Q: What does r2SCAN+rVV10 give for the reaction Hf-O + HCl → Hf-Cl + H-O of one molecule with one Hf-O bond in amorphous HfSiO4 (at one 1.99 Å bond picked for a low transition state, with the attacked Hf bonded to 5 O, and the leaving O to 1 Si and 1 Hf at an angle of 109° to the bond, at the transition state) (remark: a learned potential made the glass; the attacked bond doesn't fully break)?
A: The QTAIM charge of the attacked Hf center is 2.60 e, the Bader effective charge of the departing O atom is -1.45 e, the net Bader charge on the reacting molecule's Cl is -0.57 e and the QTAIM charge of the transferred H atom is 0.52 e.

Q: What does r2SCAN-D4//PBE0-D3(BJ) give for the gas-phase reaction SiPh(OMe)3 → Si(OMe)3 + Ph (remark: not checked against measurements)?
A: The bond strength as the dissociation enthalpy at T = 298 K is 411.2 kJ/mol.

Q: What does r2SCAN + T-matrix and Boltzmann transport give for a Sc-for-In substitution (ScIn) in cubic InP (space group F4̄3m) (neutral defects at 1e20 cm⁻³) (remark: this method missed its lab check)?
A: The average defect scattering rate of 0.5 THz phonons from the force-constant difference alone is 0.053 ns⁻¹, the average defect scattering rate of 1 THz phonons from the force-constant difference alone is 1.2 ns⁻¹, the average defect scattering rate of 1.5 THz phonons from the force-constant difference alone is 11 ns⁻¹, the average defect scattering rate of 2 THz phonons from the force-constant difference alone is 22 ns⁻¹ and the average defect scattering rate of 3 THz phonons from the force-constant difference alone is 6.9 ns⁻¹.

Task: estimate the ωB97X-D3(BJ) result for the gas-phase reaction SiCl3(CH2CH2CH3) + Si(O)(OSiH3)2 → SiCl(OSiH3)2(OSiCl2(CH2CH2CH3)) (second reactant: a molecular model of a silanone, which is an Si=O; surface modeled: silica).
Answer: Hirshfeld charge on the less positive Si at the reaction site in the product 0.43 e and Hirshfeld charge on the more positive Si at the reaction site in the product 0.56 e